Simulation summary

## Zr5Al4 [P63/mcm]
r²SCAN results
mean Bader basin volume (Zr): 18.0 Å³
mean Bader basin volume (Al): 22.2 Å³

## Zn3Ba3Ge2 [Cmcm]
r²SCAN results
mean Bader basin volume (Ba): 30.4 Å³
mean Bader basin volume (Zn): 26.8 Å³
mean Bader basin volume (Ge): 32.8 Å³

## TaMoGaC [P-3m1]
r²SCAN results
mean Bader basin volume (Ta): 13.7 Å³
mean Bader basin volume (Mo): 13.8 Å³
mean Bader basin volume (Ga): 17.3 Å³
mean Bader basin volume (C): 10.1 Å³

## PtPd6Ti2 [C2/m]
r²SCAN results
mean Bader basin volume (Ti): 9.5 Å³
mean Bader basin volume (Pd): 16.1 Å³
mean Bader basin volume (Pt): 18.5 Å³

## CoErGe2 [Cmcm]
r²SCAN results
mean Bader basin volume (Er): 15.9 Å³
mean Bader basin volume (Co): 14.0 Å³
mean Bader basin volume (Ge): 19.3 Å³

## Pd9Ta2Te [P4/mmm]
r²SCAN results
mean Bader basin volume (Ta): 12.9 Å³
mean Bader basin volume (Pd): 16.0 Å³
mean Bader basin volume (Te): 21.5 Å³

## Al3CuPt4 [I4/mmm]
r²SCAN results
mean Bader basin volume (Pt): 21.6 Å³
mean Bader basin volume (Cu): 10.9 Å³
mean Bader basin volume (Al): 5.0 Å³

## SnZnTlBr5 [C2/c]
r2SCAN+rVV10 results
mean Bader basin volume (Tl): 33.9 Å³
mean Bader basin volume (Zn): 13.9 Å³
mean Bader basin volume (Sn): 23.7 Å³
mean Bader basin volume (Br): 39.5 Å³

## MnTl2LiBr6 [P21/c]
r2SCAN+U+rVV10 results
mean Bader basin volume (Li): 3.9 Å³
mean Bader basin volume (Tl): 30.4 Å³
mean Bader basin volume (Mn): 10.9 Å³
mean Bader basin volume (Br): 34.1 Å³

## WMo [C2/m]
r²SCAN results
mean Bader basin volume (W): 16.4 Å³
mean Bader basin volume (Mo): 15.2 Å³

## ReEu2CaO6 [P21/c]
r²SCAN results
mean Bader basin volume (Ca): 10.9 Å³
mean Bader basin volume (Eu): 16.6 Å³
mean Bader basin volume (Re): 10.0 Å³
mean Bader basin volume (O): 13.3 Å³

## KUI2Br8 [P-1]
r2SCAN+rVV10 results
mean Bader basin volume (K): 22.2 Å³
mean Bader basin volume (U): 18.6 Å³
mean Bader basin volume (I): 46.1 Å³
mean Bader basin volume (Br): 39.0 Å³